## C20H18N8NiS4 in P-1
r2SCAN+rVV10 results
average Bader charge of Ni: 0.54 e
average Bader charge of C: 0.27 e
average Bader charge of N: -1.08 e
average Bader charge of H: 0.18 e
average Bader charge of S: -0.14 e

## SrRh6Ge3Si in P-6m2
r2SCAN meta-GGA results
real part of the dielectric function at 633 nm: 1.6
imaginary part of the relative permittivity at 633 nm: 23

## Y2WRu5B2 in P4/mbm
r2SCAN meta-GGA results
zz component of the Y electric-field-gradient tensor in its principal axis system: 11.5 ×10²¹ V/m²
EFG asymmetry parameter η at the Y site: 0.40
zz component of the W electric-field-gradient tensor in its principal axis system: -6.28 ×10²¹ V/m²
EFG asymmetry parameter η at the W site: 0.00
zz component of the B electric-field-gradient tensor in its principal axis system: -0.10 ×10²¹ V/m²
EFG asymmetry parameter η at the B site: 0.48

## Rb2UI2Br4 in C2/m
r2SCAN+U shifted to the HSE06 gap results
lowest photon energy with direct absorption coefficient α_dir ≥ 1 μm⁻¹: 3.03 eV
computed absorption threshold measured from the band-gap energy: 0.14 eV
lowest photon energy with direct absorption coefficient α_dir ≥ 10 μm⁻¹: 4.78 eV
linear absorption coefficient (direct transitions, 589 nm): 0.00 per μm
ideal solar cell efficiency for a 0.5 μm thick absorber with direct absorption only: 2.8 %